With PBE+D3(BJ), we obtain for LuRbOS (R3m) a computed band gap of 2.15 eV. With DFT (PBE), we obtain for a sheet of PtPdS4 an electron affinity of 5.11 eV.